DFT results

A surface O atom (bonded to H and Zn, and to Zn of the adsorbate; 0.7 Å above the adsorbate-free surface's top heavy atom) beside the adsorbed product of the step O-ZnEt* + OH → O-Zn(OH)* + Et (earlier: ZnEt2 binds at O-H and loses Et as C2H6) on ZnO(0001) (wurtzite, hydroxylated, 5.6 bridging OH/nm²) (θ = 0.92 nm⁻²) was studied in r2SCAN ΔSCF on r2SCAN+rVV10 geometries (remark: its lab check passed, but had no case like this; the slab has an unscreened polarization field; the product may have lower forms), where its final-state (screening) part of the O 1s shift (relative to the substrate's own line) equals 1.17 eV.